Computed values

| crystal | symmetry | case | measured | method | remark | result |
|---|---|---|---|---|---|---|
| Sn2Ge3SeTe4 | R3m | - | - | HSE06 | - | calculated VBM–CBM gap 0.55 eV |
| Ge3SnC4 | Pm | - | - | GFN1-xTB (tight binding) | without LO-TO splitting | ω_max(Γ) 1151 cm⁻¹ |
| Zn4InGaO7 | P63/mmc | uniaxial strain ∥ [1-100]: +1% | - | HSE06 | - | calculated E_g^dir 2.770 eV |
| Ti6InSn | P-6m2 | - | - | r2SCAN | - | volume per atom 17.9 Å^3/atom |
| KAg2RhF6 | R-3 | using the RbAg2RhF6 cell parameters | - | r2SCAN | - | lowest ω_opt(Γ) (< 0 if imaginary) 62.62 cm⁻¹; average high-frequency dielectric constant 2.746; directionally averaged long-wavelength refractive index 1.657; signed birefringence (n_ε − n_ω) -0.002 |
| TiTaPdAl3 | Amm2 | - | - | vdW-DF3-opt1 | - | calculated VBM–CBM gap 0.00 eV |
| Ca2MgPd2 | Immm | +1.6% (001) biaxial strain | - | LDA | - | calculated VBM–CBM gap 0.00 eV |
| BaLaO | P4/nmm | - | - | HSE12s | without LO-TO splitting | ω_max(Γ) 379 cm⁻¹ |
| SrCa2Ga4 | Immm | (001) in-plane biaxial strain of +3.6%, no out-of-plane cell relaxation | - | HSE06 | doubtful: differences from other cells or methods may come from unequal k-meshes, smearings or other settings; without LO-TO splitting | ω_max(Γ) 187 cm⁻¹ |
| Bi3SbSe6 | Pm | - | - | r2SCAN+D3(BJ) | - | E_form -0.40 eV per atom |
| WRu2Ge | P4/mmm | - | - | optB86b-vdW | - | calculated VBM–CBM gap 0.00 eV |
| RbPbIrH6 | F-43m | - | - | LDA | - | E_form -0.24 eV per atom |
| B2 LuHg | - | - | - | LDA | - | calculated VBM–CBM gap 0.00 eV |
| NbV2Al3 | C2/m | - | - | PBEsol | - | volume per atom 14.7 Å^3/atom |
| NiLa3O | Pm-3m | - | - | r2SCAN | - | volume per atom 24.3 Å^3/atom |
| MgCd2Zn2Te5 | I-4m2 | - | - | PBEsol | - | Debye temperature from elastic constants 184.3 K |
| quaternary Heusler MnCoNiSn | F-43m | +0.5% biaxial strain in the (001) plane | - | PBEsol | - | volume per atom 13.1 Å^3/atom |
| 6H-SiC | - | +2.4% (0001) biaxial strain | unstrained SiC (3C, F-43m): smallest direct gap = 6.0 eV (298 K) | HSE06 | - | calculated E_g^dir 4.123 eV |
| HfZnNiAl | F-43m | - | - | PBEsol | - | elastic stiffness constant C44 68.51 GPa; intraband plasma frequency ω_p (isotropic average) 5.172 eV; ⟨ρλ⟩ (orientational average) 12.07 10⁻¹⁶ Ω m²; ν_VRH 0.349; longitudinal wave velocity of the polycrystalline aggregate 4.746 km/s; transverse wave speed c_T in a polycrystalline solid 2.283 km/s |
| VCu5 | Cmmm | - | - | HSE06 | not the ground state; doubtful: the cell isn't fully relaxed | calculated VBM–CBM gap 0.00 eV |
| Ge3Sn | R3m | - | - | optB86b-vdW | doubtful: it includes the strain energy of another functional's geometry | E_form 0.05 eV per atom |
| Sn2GeSi9 | P3m1 | +1.2% uniaxial strain along [0001] | - | r2SCAN | - | ⟨ε_⊥⟩ -0.173 % |
| KIrS2 | R3m | - | - | PET-OMAD-S (machine-learned potential) | - | lowest ω_opt(Γ) (< 0 if imaginary) 105.3 cm⁻¹; average κ_L at 300 K 16.04 W/m-K; κ_L (⊥ c, 300 K) 22.76 W/m-K; κ_L,c(300 K) 2.589 W/m-K; isotopically pure lattice thermal conductivity κ_pure at 300 K, averaged over x, y and z 16.45 W/m-K |
| antiperovskite Mg3NSb | - | - | - | PBEsol on HSE06 bands + spin-orbit coupling | - | electron mobility (directional average, 300 K) 430.5 cm²/(V s); p-type carrier mobility at 300 K (orientational average) 226.7 cm²/(V s) |
| Ag2ZnZrTe4 | I-4 | - | - | PBEsol | without LO-TO splitting | ω_max(Γ) 219 cm⁻¹ |
| RbLiBr2 | Immm | at 6 GPa | - | DD-RSH-CAM | - | calculated VBM–CBM gap 7.35 eV |
| ScGa3Se4Te2 | C2 | - | - | rev-vdW-DF2 | - | near-Fermi-level density of states (DOS, window half-width ≈ 0.4 eV) 0.518 states/eV per atom |
| BaCaBeSb2 | Cmc21 | +0.8% (100) biaxial strain | - | HISS | - | calculated E_g^dir 1.079 eV; ΔE vs. the undeformed cell 0.876 meV/atom; average of the two in-plane principal stresses (tension taken as positive) 0.580 GPa |
| Ba3NiO4 | R-3c | - | - | HSE06 | - | calculated VBM–CBM gap 3.53 eV |
| AlBN2 | Pmn21 | - | - | r2SCAN | - | longest N–neighbour distance in the first coordination sphere 1.872 Å |
| LiSr2LaSe4 | P2/m | - | - | HISS | - | calculated VBM–CBM gap 2.55 eV |
| Na2Mg2PSb | P4mm | - | - | r2SCAN | - | direction-averaged hole mass m_h (harmonic mean) 0.495 mₑ |